Simulation summary

- trigonal HfTiInN (10-11) surface (P-3m1, trigonal): DFT-r2SCAN E_surf 1.60 J/m²
- CaTi2N3 (P-3m1), (10-12) surface: DFT-r2SCAN E_surf 1.03 J/m²
- perovskite YScO3 (102) surface: DFT-r2SCAN E_surf 1.63 J/m²
- tetragonal In4Sb3Se (105) surface (I-42m, tetragonal): r²SCAN+rVV10 (remark: perhaps lowered by a distortion) E_surf 0.50 J/m²
- tetragonal ZnSb2O4 (110) surface (P42/mbc, tetragonal): DFT-r2SCAN E_surf 0.26 J/m²
- triclinic Sr3AgZr4(AsO4)8 (3-21) surface (P1, triclinic): DFT-r2SCAN (remark: perhaps lowered by a distortion) E_surf 0.71 J/m²
- A15 Nb3Al (Pm-3n), (111) surface: r²SCAN+rVV10 E_surf 2.42 J/m²
- Ba2CuSn3 (Fmmm), (110) surface: DFT-r2SCAN E_surf 0.63 J/m²
- orthorhombic YTl2 (151) surface (Cmmm, orthorhombic): DFT-r2SCAN (remark: perhaps lowered by a distortion) E_surf 0.78 J/m²
- tetragonal Co4Rh (110) surface (I4/m, tetragonal): DFT-r2SCAN E_surf 2.60 J/m²
- tetragonal RbNa2SbSe4 (100) surface (I-42m, tetragonal): DFT-r2SCAN E_surf 0.26 J/m²
- TiTaMo (I4mm), (001) surface: DFT-r2SCAN E_surf 2.00 J/m²
- monoclinic ZnFeSi2O6 (110) surface (C2/c, monoclinic): r²SCAN+U+rVV10 E_surf 1.08 J/m²
- orthorhombic PrNiGe2 (131) surface (Cmcm, orthorhombic), spin-restricted: DFT-r2SCAN E_surf 1.13 J/m²
- tetragonal Ag2MgGeSe4 (101) surface (I-4, tetragonal): r²SCAN+rVV10 (remark: may be polar) E_surf 0.51 J/m²
- Ta2Te (P4/nmm), (001) surface: r²SCAN+rVV10 E_surf 0.26 J/m²
- monoclinic Pt4AlGe3 (011) surface (Pm, monoclinic): DFT-r2SCAN E_surf 1.24 J/m²
- orthorhombic Ru5Rh7 (201) surface (Cmmm, orthorhombic): RPBE E_surf 2.03 J/m²
- Nb5Ge4 (Pnma), (011) surface: DFT-r2SCAN E_surf 1.63 J/m²
- Fe4Co5 (I4/mmm), (109) surface: DFT-r2SCAN E_surf 2.69 J/m²
- Sc6Pt5Ag (Immm), (323) surface: DFT-r2SCAN E_surf 1.38 J/m²
- Zn2GeSiP4 (I-4), (102) surface: DFT-r2SCAN E_surf 0.98 J/m²
- tetragonal Cu9In11Se20 (132) surface (I-4, tetragonal): DFT-r2SCAN (remark: may be polar) E_surf 0.38 J/m²
- orthorhombic Bi2SeS2 (100) surface (Pnma, orthorhombic): DFT-r2SCAN E_surf 0.14 J/m²
- AuZn4 (I4/m), (231) surface: DFT-r2SCAN E_surf 0.70 J/m²
- cubic Hg27PS26 (110) surface (F-43m, cubic): DFT-r2SCAN E_surf 0.25 J/m²
- orthorhombic BaNb2O6 (011) surface (C2221, orthorhombic): DFT-r2SCAN E_surf 0.95 J/m²
- CoNiSi4 (R-3m), (0001) surface, no spin: DFT-PBEsol E_surf 1.53 J/m²
- Sc8CN3 (R-3m), (0001) surface: r²SCAN+rVV10 E_surf 1.58 J/m²
- MnSnF4 (P-1), (1-11) surface: r²SCAN+U E_surf 0.30 J/m²
- tetragonal TiPt8 (211) surface (I4/mmm, tetragonal): DFT-r2SCAN E_surf 2.15 J/m²
- orthorhombic FeCoGe4 (100) surface (Cmmm, orthorhombic): DFT-r2SCAN E_surf 1.16 J/m²